Simulation summary

Crystal, Space group, Method, Theoretical energy band gap [eV], lab value
Cr3COF3, "Imm2, orthorhombic", r2SCAN+rVV10, 0.43, -
Ca3PtI4, "P-3m1, trigonal", HSE06, 1.96, -
Mg4NiSiH4, "Pmm2, orthorhombic", HSE06, 1.03, -
KGdPt4, "F-43m, cubic", r²SCAN, 0.00, -
C15b Laves phase MgCu4Sn, -, PBE, 0.00, -
Li2BaTe2, Pnma, HSE06, 2.43, -
LiFe2F6, "P42/mnm, tetragonal", HSE06, 0.92, -
Rb2CuP3S9, "P1, triclinic", HSEsol, 3.31, -
AgAsSe2, P21/c, HSE06, 0.61, "AgAsSe2 (rocksalt (B1), Fm-3m): band gap 0.9 eV"
LiTiNS, "Pmmn, orthorhombic", HSE06, 1.30, -
Cs2CdI4, I-42m, r²SCAN, 3.56, -
elpasolite Cs2NaLuCl6, Fm-3m, HSE06, 6.89, -
Li3CuS2, "P3m1, trigonal", HSE06, 2.46, -
ScMgPd, "P-62m, hexagonal", r²SCAN, 0.00, -
Rb2K2V2O7, C2/m, HSE06, 5.09, -
CaHBO3, P21, HSE06, 6.40, -
Gd4Cd2As5, "P-3m1, trigonal", r²SCAN, 0.00, -
BaAg2PbS4, "I222, orthorhombic", HSE06, 0.76, -
Bi2MoO6, "Pca21, orthorhombic", HSE06, 3.11, band gap 2.7 eV (approximate value)
Cd2SeS, "P3m1, trigonal", HSE06, 1.68, -
KLi2CuO2, "I4mm, tetragonal", HSE06, 4.26, -
LuBeTaO5, "C2/c, monoclinic", r2SCANh, 5.07, -
AgLuTe2, "R-3m, rhombohedral", HSE06, 1.49, -
NaLiZr2S5, "C2/m, monoclinic", r2SCAN+rVV10, 1.51, -